DFT results

Calculations on Zr5Ru4Si (P4/mmm) with r2SCAN yield a formation energy from the elements of -0.61 eV per atom.

With r2SCAN, we obtain for ThScAl (I4/mmm) a rigidity modulus of 22 GPa and a Young's modulus (Y) of 60 GPa.

With r2SCAN, we obtain for Ca2Mg2ThGe3O12 (I41/acd) a rigidity modulus of 74 GPa and a Young's modulus (Y) of 188 GPa.

With r2SCAN, we obtain for a (3-1-21)-oriented Lu6MgPt7 surface (R-3) a γ_surf of 1.38 J m-2.

With r2SCAN+rVV10, we obtain for Ag8MnIn7Te12Se3I (P1) a volume per atom of 32.1 Å^3/atom.

Calculations on Mn5FeCr6N12 (Cmmm) with HSE06 yield a computed band gap Eg of 0.00 eV.

Calculations on Mg16Sb8N23H (P1) with r2SCANh yield a volume per atom of 13.4 Å^3/atom.

Calculations on KC3H3O4N2·H2O (Pnnm) with r2SCAN yield a net magnetization of 0.00 μB per atom.

Calculations on BaV2O6 (C222) with HSE06 yield a computed band gap Eg of 4.51 eV.

With r2SCAN+rVV10, we obtain for CsAs2S3 (Imm2) a volume per atom of 31.6 Å^3/atom.

Calculations on the (30-1) surface of Rb11Hg(COS)(OCN)11 (P1) with r2SCAN (remark: perhaps lowered by a distortion) yield a γ_surf of 0.17 J m-2.

Calculations on SrHf(BO3)2 (R-3) with r2SCAN+U, at the ground state's structure yield an estimated energy gap from the Eu²⁺ 5d level to the bottom of the conduction band of 0.64 eV.

With r2SCAN+rVV10, we obtain for Cs2SrF4 (Pbam) a density of 4.39 g/cc, an energy above the convex hull of competing phases of 45 meV atom⁻¹ and a cohesive energy of 4.47 eV per atom.

With r2SCAN+U, we obtain for Fe11O12 (P-1) a formation energy from the elements of -1.47 eV per atom.

Calculations on Ti3Hg4B4 (P-3m1) with r2SCAN+rVV10 yield a net magnetization of 0.00 μB per atom.

With HSE06, we obtain for MgTiV4O9 (P-3) (remark: the magnetic order is undecided) a maximum magnetic moment on an individual atom of 1.51 μ_B, a saturation magnetisation μ_0M_s of 0.00 T and a min(E_non-FM) − EFM of -12 meV per magnetic atom.